Simulation summary

In-Ga-Zn oxide (amorphous, 4:2:3 metal atomic ratio), O atom (bonded to 1 In and 3 Zn; 3.72 Å from the defect) at an O vacancy holding one H (charge +1; as H on metal; the missing O was bonded to 1 In, 1 Ga and 1 Zn; nearest metals Ga at 1.9 Å, Zn at 2.3 Å, In at 2.6 Å, Zn at 3.0 Å and In at 3.5 Å) / LAK on r2SCAN geometries (remark: such values missed their lab check; a learned potential made the glass; the sign means little, as η is near 1) / quadrupole coupling C_Q of ¹⁷O -2.07 MHz
dehydrated amorphous SiO$_{2}$ surface exposing strained silicon atoms and bearing 1.4 free OH groups per square nanometer, N atom (bonded to 3 H, and to Si of the surface) of intact adsorbed NH3, coverage 0.69 per nm² / PBEsol ΔSCF on r2SCAN+rVV10 geometries (remark: not checked against measurements; one small patch, and a learned potential made the glass; the surface is metastable, as it has a lower form) / core-level N 1s binding-energy shift (relative to N bonded to 3 H in gaseous NH3) 2.78 eV
wurtzite zinc oxide (P6$_{3}$mc), ($\mathrm{Sn_{Zn}}$–$\mathrm{S_{O}}$) defect complex, charge +2, atom: Sn with 4 O at 2.00 to 2.15 Å and 1 S at 2.41 Å, part of the defect / PBEsol ΔSCF on r2SCAN geometries (remark: such values missed their lab check, which had only other elements) / core-level Sn 3d binding-energy shift (relative to Sn on Zn's site at charge +2) -0.42 eV
clean tungsten (110) surface, H2 adsorbed on a full inhibitor layer of butanethiol (bound by BuSH → C4H9* + S* + ½ H2; 2.7 per nm²), 1.48 nm² cell / transition-state theory on optB88-vdW//r2SCAN+rVV10 (remark: r2SCAN+rVV10 missed its lab check on layers' densities and losses) / Arrhenius activation energy of molecular desorption (250 °C) 0.02 eV / log10 of the rate constant of molecular desorption in s⁻¹ (150 °C) 11.9 / log10 of the rate constant of molecular desorption in s⁻¹ (250 °C) 11.9 / log10 of the rate constant of molecular desorption in s⁻¹ (350 °C) 12.0 / log10 of the rate constant of molecular desorption in s⁻¹ (450 °C) 12.0
a-WO$_{3}$ surface (4.1 OH nm⁻²) representing the native oxide of tungsten, reaction [C4H9S]* + MoO2Cl2 → Cl* + [C4H9S]MoO2Cl at a full inhibitor layer of butanethiol (bound by BuSH + OH* → C4H9S* + H2O; 4.1 per nm²), 1.46 nm² cell / optB88-vdW//r2SCAN+rVV10 (remark: not checked against measurements; one patch of a glass that a learned potential made) / reaction energy (from the separated reactants to the adsorbed products) -0.57 eV
(10-14)-oriented MgCl$_{2}$ surface, reaction Mg* + 2 Cl* + 2 HI(g) → Mg vacancy + MgI2(g) + 2 HCl(g) at a top Mg atom (originally bonded to 5 Cl), 1.56 nm² cell / ωB97M-V//r2SCAN+rVV10 (remark: r2SCAN+rVV10 missed its lab check on which materials etch) / overall reaction energy per atom removed 3.26 eV
pristine (0001) facet of alpha-Al$_{2}$O$_{3}$, band of the antisymmetric Al-O stretch of O bonded to three Al and Hf (mixed with the skeletal bend at Al bonded to six O; one mode per cell) at the reacting site after the step HfCl4 → HfCl3* + Cl*, 1.4 nm² cell / rev-vdW-DF2 (remark: the product may have lower forms) / mean length of the stretching bonds 1.798 Å
the aqueous cleavage of the Ta-O bond of TaO(OH)2-OTaO(OH)2 (a cluster model of Ta2O5) by NH2OH (by its O), 3 further explicit waters, etchant at 1 mol/L, an alternative to the lowest path found, a path on which the metal first binds the new group / ωB97M-V/C-PCM//B3LYP-D4 (remark: this method missed its lab check; the metal has fewer neighbors than in many solids, so may react far more easily than its film; the metal may hold too few waters; ωB97M-V's barriers on metals are below measured ones; forms with a further bridge, which can be much lower, were left out) / Gibbs energy barrier at 25 °C (largest rise from the reactants or any minimum reached first) 76.9 kJ/mol
TiN (Fm-3m), free-standing 3.06 nm thick (111) film, 25 atomic layers, both faces Ti-terminated / RPBE on rescaled r2SCAN geometries (remark: not checked against measurements) / excess energy over the bulk crystal (0 K, surplus atoms referred to Ti metal) 0.061 eV/atom / excess energy per nominal surface area (0 K, surplus atoms referred to Ti metal) 1.54 J/m²
gas-phase dissociative electron attachment e⁻ + SnEt3 → SnEt2 + C2H5⁻ / ωB97M-V//ωB97X-D3(BJ) (remark: not checked against measurements) / thermochemical threshold energy at 0 K 1.77 eV
otherwise hydrogen-terminated Si(001) 2x1 surface, reaction SiCl4(g) → SiCl3* + Cl* (dissociative adsorption; SiCl3 goes to the Ge atom and Cl to the Si atom) at the two atoms of one dimer (bare Si and bare Ge), 2.36 nm² cell / rev-vdW-DF2//r2SCAN+rVV10 (remark: not checked against measurements) / adsorption energy before reaction (negative if bound) -0.40 eV / reaction energy (from the separated reactants to the product) -2.16 eV
fluorite-type CoSi2 (Fm-3m), Zr migration by the vacancy mechanism, path: the lowest for long-range travel, on Co's site, paired with a vacancy of Co / r2SCAN meta-GGA (remark: a rival form or path lies close; not checked against measurements) / migration volume (positive if pressure raises the barrier) 2.0 Å³ / slope of the migration barrier with tensile biaxial strain in the (001) plane (minimum over orientations) -87 meV/% / slope of the migration barrier with tensile biaxial strain in the (001) plane (maximum over orientations) 52 meV/% / slope of the migration barrier with tensile strain under uniaxial stress along [100] (minimum over orientations) -51 meV/% / slope of the migration barrier with tensile strain under uniaxial stress along [100] (maximum over orientations) 36 meV/%
β-silicon nitride (P6$_{3}$/m), $\mathrm{Ca_{Si}}$ / HSE06 hybrid DFT (remark: this charge state isn't settled) / distance from the Ca atom to its nearest neighbour, N (charge -1) 2.22 Å / displacement of the Ca atom from the lattice site (charge -1) 2.10 Å / distance from the Ca atom to its nearest neighbour, N (charge -2) 2.11 Å / displacement of the Ca atom from the lattice site (charge -2) 0.19 Å
Al(CH$_{3}$)$_{2}$Cl + SiCl$_{2}$ → Al(SiCl$_{2}$CH$_{3}$)(CH$_{3}$)Cl (insertion, gas phase) / ωB97M-V//ωB97X-D3(BJ) / reaction enthalpy at 298 K -135.7 kJ/mol / Gibbs energy of reaction at 100 °C and 1 bar -77.2 kJ/mol / Gibbs energy of reaction at 200 °C and 1 bar -60.7 kJ/mol / Gibbs energy of reaction at 300 °C and 1 bar -44.3 kJ/mol / Gibbs energy of reaction at 400 °C and 1 bar -28.0 kJ/mol
product complex for the gas-phase ligand-exchange reaction SiHCl$_{3}$ + AlH(CH$_{3}$)$_{2}$ → SiH$_{2}$Cl$_{2}$ + Al(CH$_{3}$)$_{2}$Cl, singlet / ωB97X-D3(BJ) / entropy at 298 K and 1 bar relative to the separated reactants -153.3 J/(mol K) / Cl-Al distance (additional bond between the two reactants) 2.55 Å / Cl-Al Mayer bond order (additional bond between the two reactants) 0.32 / total Hirshfeld charge on the first reactant's atoms -0.02 e
aqueous cleavage of the Si-Si bond of SiH2(OH)-SiH2BH3⁻ (a cluster model of boron-doped silicon) by F⁻, 3 further explicit waters, etchant at 1 mol/L, an alternative to the lowest path found, associative path / ωB97M-V/C-PCM//B3LYP-D4 (remark: this method missed its lab check; rough, as a constrained structure stands in for a saddle; continuum solvation is poor at so high a charge) / Gibbs energy barrier at 25 °C (largest rise from the reactants or any minimum reached first) 128.1 kJ/mol
the gas-phase ion-pair formation e⁻ + InF2(NH2) → InF(NH2)⁺ + F⁻ + e⁻ / ωB97M-V//ωB97X-D3(BJ) (remark: not checked against measurements) / thermochemical threshold energy at 0 K 9.04 eV
Mo3Al (Pm-3n), antisite disorder, long-range order parameter 0.75, where 1 is ordered and 0 random / GGA-PBEsol / root-mean-square displacement of the atoms from their lattice sites 0.03 Å / largest principal strain against the perfect crystal at equal volume (in any cell, uncertain by up to 2 points) 0.1 %
gaseous Ni(CO)(py), name: carbonyl(pyridine)nickel / ωB97M-V//ωB97X-D3(BJ) (remark: not checked against measurements) / adiabatic ionization energy 5.80 eV
interstitial H in amorphous In-Ga-Zn oxide (In:Ga:Zn = 1:3:2), 168-atom sample no. 7 / HSE06 (relaxed in HSE06) + transition-state theory with r2SCAN prefactors (remark: a learned potential made the glass; the activation energy is too high, to judge by measurements) / log10 of the defect's diffusivity in cm²/s (charge +1, at 100 °C) -16.3 / log10 of the defect's diffusivity in cm²/s (charge +1, at 200 °C) -13.2 / log10 of the defect's diffusivity in cm²/s (charge +1, at 300 °C) -11.2 / log10 of the defect's diffusivity in cm²/s (charge +1, at 400 °C) -9.9
unsupported 6-cation-layer slab model of the brookite TiO$_{2}$ (100) surface, indexed on a 9.2 × 5.4 × 5.1 Å cell, bare / HSE06 on r2SCAN+rVV10 geometries (remark: not checked against measurements; the k-mesh can miss a band edge) / ionisation energy (mean of both faces) 8.87 eV / electron affinity (mean of both faces) 4.99 eV / computed band gap (counting any surface states) 3.9 eV
LiPdGa$_{2}$ (Fm-3m), r2SCAN structure / LAK / mean Fermi velocity 12.1 ×10⁵ m/s
an isolated pair of neutral H and Re atoms, lowest electronic state found, relative to the separate atoms / scalar-relativistic ωB97M-V (remark: not checked against measurements; lacks spin-orbit coupling, which matters here) / interaction energy (0.45 Å apart) 178.6 eV / interaction energy (0.5 Å apart) 131.3 eV / interaction energy (0.6 Å apart) 73.27 eV / interaction energy (0.7 Å apart) 42.18 eV / interaction energy (0.8 Å apart) 24.54 eV / interaction energy (0.9 Å apart) 14.02 eV
O-deficient, Cr-doped monoclinic Hf$_{0.5}$Zr$_{0.5}$O$_{2}$ (P21/c), 6.25% of cation sites holding Cr and 1.56% of O sites empty for charge neutrality, stress-free, one quasi-random Hf15Zr15Cr2O63 cell / HSE06 on r2SCAN+rVV10 geometries (remark: not checked against measurements) / computed band gap (counting any defect levels) 4.1 eV